First-principles data

We ran PBEsol on rescaled r2SCAN geometries on an unsupported (100) film with a thickness of 0.69 nm, made of TaAs (I4_1md) (d = 4 ML, current parallel to [010], T = 300 K) (remark: not checked against measurements; very sensitive to the Fermi level) and found that its conductance per unit width in the ballistic limit (Fermi energy shifted by -0.2 eV) is 4.78 G₀/nm, its conductance per unit width in the ballistic limit (Fermi energy shifted by -0.1 eV) is 3.68 G₀/nm, its conductance per unit width in the ballistic limit (Fermi energy shifted by +0.1 eV) is 2.29 G₀/nm and its conductance per unit width in the ballistic limit (Fermi energy shifted by +0.2 eV) is 3.91 G₀/nm.